Simulation summary

Q: What does r²SCAN+rVV10 give for tetragonal intermetallic KGaPb2 (space group P4/mmm, tetragonal)?
A: The mass per unit volume is 6.59 g/cm³, the energy relative to competing phases is 67 meV atom⁻¹, the atomization energy per atom is 2.68 eV per atom and the density of states at the Fermi level is 0.40 per eV per atom.

Task: estimate the r²SCAN+rVV10 result for orthorhombic Cl3Sc2Se3Y (space group Pmmn, orthorhombic).
Answer: mass per unit volume 3.71 g/cm³, energy relative to competing phases 36 meV atom⁻¹ and atomization energy per atom 5.02 eV per atom

Task: estimate the r²SCAN result for orthorhombic potassium palladium hydride KPdH2 (space group Cmcm, orthorhombic).
Answer: mass per unit volume 3.64 g/cm³, energy relative to competing phases 85 meV atom⁻¹, atomization energy per atom 2.63 eV per atom and density of states at the Fermi level 0.39 per eV per atom

Task: estimate the r²SCAN result for orthorhombic Al3AsS3 (space group Pmm2, orthorhombic).
Answer: mass per unit volume 2.66 g/cm³, energy relative to competing phases 25 meV atom⁻¹ and atomization energy per atom 4.26 eV per atom

Task: estimate the r²SCAN+D4 result for monoclinic Br2Cl2OW (space group C2/m, monoclinic).
Answer: mass per unit volume 4.78 g/cm³ and energy relative to competing phases 12 meV atom⁻¹

Task: estimate the r²SCAN result for cubic intermetallic ThPd2Tl (space group Fm-3m, cubic).
Answer: mass per unit volume 12.61 g/cm³, energy relative to competing phases 101 meV atom⁻¹, atomization energy per atom 4.67 eV per atom and density of states at the Fermi level 0.87 per eV per atom

Task: estimate the r²SCAN result for LiRh2Sn (space group P63/mmc).
Answer: mass per unit volume 8.67 g/cm³, energy relative to competing phases 271 meV atom⁻¹ and density of states at the Fermi level 0.72 per eV per atom

Task: estimate the r²SCAN result for rhombohedral silver tantalum oxide AgTaO3 (space group R-3c, rhombohedral).
Answer: mass per unit volume 9.23 g/cm³, energy relative to competing phases -1 meV atom⁻¹ and atomization energy per atom 6.10 eV per atom
Experimentally, AgTaO3 (perovskite type) has a density of 9.244 g/cm³ (X-ray cell volume).